Computed values

Crystal & Space group & System & Method & Remark & Result \\
\hline
Zn$_{2}$MnFe$_{3}$O$_{8}$ & C2/m & - & r2SCAN+U & the magnetic order is undecided & maximum on-site magnetic moment 4.01 μ_B; magnetic polarization J 0.85 T; energy of the lowest non-ferromagnetic order relative to the ferromagnetic state -20 meV per magnetic atom \\
CaSnSeS & R3m & (10-17) surface & r2SCAN+rVV10 & - & surface formation energy 0.43 J/m^2 \\
Li$_{19}$Ga$_{8}$C$_{48}$ & P3m1 & - & r2SCAN+rVV10 & - & volume 10.2 Å3/atom \\
HfV$_{15}$B$_{16}$ & Pmm2 & - & r²SCAN & - & compression modulus 278 GPa \\